monoclinic Fe2 Pd4 S3 Se1 in #8 by r2SCAN -> total magnetic moment per atom 0.00 Bohr magnetons per atom
orthorhombic Ga3 La4 Ni1 in #25 by r2SCAN -> total magnetic moment per atom 0.00 Bohr magnetons per atom
Li3BaHoO4 in P-42m by r2SCAN (remark: 4f moments left out) -> total magnetic moment per atom 0.00 Bohr magnetons per atom
orthorhombic Au3 Pd4 V2 in #71 by r2SCAN -> total magnetic moment per atom 0.00 Bohr magnetons per atom
monoclinic Cu1 In1 N4 Si1 Sn1 in #14 by r2SCAN+rVV10 -> total magnetic moment per atom 0.00 Bohr magnetons per atom
orthorhombic Mg1 O5 Zr2 in #62 by r2SCAN+rVV10 -> total magnetic moment per atom 0.00 Bohr magnetons per atom
monoclinic Al1 Si1 in #10 by r2SCAN -> total magnetic moment per atom 0.00 Bohr magnetons per atom
trigonal Cl1 La1 Os1 in #164 by r2SCAN+rVV10 -> total magnetic moment per atom 0.00 Bohr magnetons per atom
orthorhombic O6 Pt1 Ti2 in #60 by r2SCAN -> total magnetic moment per atom 0.00 Bohr magnetons per atom
monoclinic Al2 O5 Si1 in #5 by r2SCAN -> total magnetic moment per atom 0.00 Bohr magnetons per atom
monoclinic Nb2 O5 Sn1 in #14 by r2SCAN+rVV10 (remark: the magnetic order is undecided) -> total magnetic moment per atom 0.02 Bohr magnetons per atom
tetragonal Ba2 Cr1 Mn2 O2 P2 in #123 by r2SCAN -> total magnetic moment per atom 0.00 Bohr magnetons per atom
tetragonal Ba2 C2 Os1 in #139 by r2SCAN (remark: the magnetic order is undecided) -> total magnetic moment per atom 0.40 Bohr magnetons per atom
monoclinic Ba1 Bi1 Cu1 F7 in #14 by r2SCAN (remark: the magnetic order is undecided) -> total magnetic moment per atom 0.10 Bohr magnetons per atom
orthorhombic Fe3 Ga1 O6 in #46 by r2SCAN+U -> total magnetic moment per atom 1.00 Bohr magnetons per atom
hexagonal Al2 Cs3 H9 in #194 by r2SCANh -> total magnetic moment per atom 0.00 Bohr magnetons per atom